DFT (r2SCAN) run on wurtzite GaN (space group P63mc), Si on Ga's site next to a vacancy of N, net spin 1 μB at charge +1 and 0 μB at charge 0 (remark: a lower electronic state was found; the pair isn't bound at some charges; such barriers missed their lab check, and real ones can be far lower) finished: classical activation energy for electron capture at charge +1, from the CC diagram = 0.20 eV, Marcus barrier for conduction-band electron capture by the +1 charge state = 0.16 eV, classical thermal barrier for hole capture from the 1D configuration-coordinate model, starting charge state 0 = 0.79 eV, Marcus barrier for valence-band hole capture by the 0 charge state = 0.60 eV
HISS run on β-Si3N4 (space group P63/m), N on Si's site, net spin 1 μB at charge -2 and 0 μB at charge -3 (remark: from an extrapolated curve; such barriers missed their lab check, and real ones can be far lower) finished: classical thermal barrier for hole capture from the 1D configuration-coordinate model, starting charge state -3 = 1.74 eV
DFT (r2SCAN) run on α-quartz silica (space group #154), vacant Si site, total magnetic moment 1 μB for q = -3 and 0 μB for q = -4, metastable configuration at q = -3 (remark: an unsure charge correction; less sure for a partly filled level; such barriers missed their lab check, and real ones can be far lower) finished: classical activation energy for electron capture at charge -3, from the CC diagram = 0.71 eV, Marcus barrier for conduction-band electron capture by the -3 charge state = 0.78 eV
DFT (r2SCAN) run on sapphire (alumina), Ru interstitial, net magnetization 1 μB (q = +1), 2 μB (q = 0) (remark: the spin is unsure; from an extrapolated curve; such barriers missed their lab check, and real ones can be far lower) finished: classical activation energy for electron capture at charge +1, from the CC diagram = 0.01 eV
hybrid DFT (HSE06) run on 4H-silicon carbide (space group #186), Ir substituting for Si, hexagonal Si site, spin moment 2 μB in charge state -1 and 3 μB in charge state -2 (remark: such barriers missed their lab check, and real ones can be far lower) finished: classical activation energy for electron capture at charge -1, from the CC diagram = 0.00 eV, Marcus barrier for conduction-band electron capture by the -1 charge state = 0.00 eV
DFT (r2SCAN) run on diamond cubic silicon (space group #227), S–Ni defect pair (S_Si–Ni_i), net magnetization 0 μB (q = +2), 1 μB (q = +1) (remark: such barriers missed their lab check, and real ones can be far lower) finished: classical thermal barrier for hole capture from the 1D configuration-coordinate model, starting charge state +1 = 0.03 eV, Marcus barrier for valence-band hole capture by the +1 charge state = 0.05 eV
DD-r2SCAN run on wurtzite AlN (space group P63mc), N on Al's site, net spin 0 μB at charge 0 and 1 μB at charge -1, in a metastable form at charge 0 (remark: a lower electronic state was found; such barriers missed their lab check, and real ones can be far lower) finished: classical activation energy for electron capture at charge 0, from the CC diagram = 2.22 eV, Marcus barrier for conduction-band electron capture by the 0 charge state = 1.45 eV, classical thermal barrier for hole capture from the 1D configuration-coordinate model, starting charge state -1 = 0.96 eV, Marcus barrier for valence-band hole capture by the -1 charge state = 0.48 eV
DD-r2SCAN run on monoclinic HfO2 (space group P21/c), Sc on Hf's site, net spin 2 μB at charge +1 and 1 μB at charge 0 (remark: the same atoms are lower as another defect; the carrier changes its orbital on the way; the host also self-traps holes; from an extrapolated curve; such barriers missed their lab check, and real ones can be far lower) finished: classical thermal barrier for hole capture from the 1D configuration-coordinate model, starting charge state 0 = 0.04 eV, Marcus barrier for valence-band hole capture by the 0 charge state = 0.04 eV